First-principles data

At the r²SCAN level, hexagonal DyCdGa in No. 189 shows a lightness in the CIE L*a*b* color space of 79, a CIELAB a* of 0.00, a b* value of -3 and a CIELAB chroma C* of 3.
According to r²SCAN, monoclinic ZnZrNb₂O₈ in No. 3 has an oxygen 2p occupation number per atom of 4.9 and a normalized first moment of the occupied O 2p projected density of states about the VBM of -2.31 eV.
According to r²SCAN, tetragonal Zn₁₁Sn in No. 141 has a Zn 3d projected DOS at the Fermi level (states/eV per Zn atom) of 0.005, a Sn 5s projected DOS at the Fermi level (states/eV per Sn atom) of 0.010 and a Sn 5p projected DOS at the Fermi level (states/eV per Sn atom) of 0.33.
According to r2SCAN+U+rVV10, trigonal NiPtCl₆ in No. 163 has a nearest-neighbour Pt–Cl distance of 2.33 Å and a nearest-neighbour Ni–Cl distance of 2.40 Å.
At the r2SCAN+U level, SrMn3(CO3)4 in R32 shows a theoretical density of 3.59 g/cm³.
According to r2SCAN+U, hexagonal Rb₃CoO₃ in No. 176 has a magnetic moment of 0.57 μ_B/atom.
At the r2SCAN+U level, triclinic Ca₈Fe₅Al₃O₂₀ in No. 1 shows an energy above the convex hull of 13 meV/atom and a theoretical density of 3.89 g/cm³.
According to r2SCAN+rVV10, Y4N2Te3 in P21/c has an effective mass of electrons at an angle of 16° to [101̄] of 1.3 mₑ, an electron mass parallel to the b-axis of 1.6 mₑ and an effective mass of electrons at an angle of 20° to [101] of 3.6 mₑ.
At the r2SCAN+rVV10 level, trigonal KCaYBr₆ in No. 163 shows a Br quadrupolar coupling constant CQ (absolute value) of 59.8 MHz and a highest-frequency Br NQR line of 32.4 MHz.
According to r²SCAN, Ba2Pt3CuSi4 in P-4m2 has a plasma energy of 4.32 eV, a √⟨v_F²⟩ of 5.14 ×10⁵ m/s, a product of electrical resistivity ρ and carrier mean free path λ of 14.6 ×10⁻¹⁶ Ω m², a min. plasma freq. of 3.12 eV, a ħω_p (max) of 4.81 eV and a resistivity–mean free path product along the best axis of 11.4 ×10⁻¹⁶ Ω m².
According to r²SCAN, tetragonal Zr₂Pt in No. 140 has an interband ε2 at 3 eV of 15 and an interband ε2 at 5 eV of 11.
According to r²SCAN, rhombohedral HfCu₈In₃ in No. 160 has an ε′(633 nm) of -16 and an imaginary part of the dielectric function at 633 nm of 27.